With LDA, we obtain for W2Co3Cu [R-3m] a total magnetic moment per atom of 0.30 μ_B/atom.

Calculations on SiGe5O12 [#8] (at a pressure of 1.5 GPa) with r²SCAN yield a mean atomic volume of 13.7 Å3/atom.

With r²SCAN, we obtain for Ir7Ni [#225] a density of electronic states g(E) within roughly 0.2 eV on either side of the Fermi level of 0.820 states/eV per atom, a spin polarization near E_F of -9.95 %, a Hill shear modulus of 213.9 GPa, a polycrystalline Young's modulus (Hill) of 534.0 GPa, a single-crystal elastic constant C11 of 572.8 GPa and a single-crystal elastic constant C12 of 243.6 GPa.

With GGA-PBEsol, we obtain for Sb3AlN2As2 [#156] (remark: without LO-TO splitting) a highest optical phonon frequency at Γ of 681 cm⁻¹.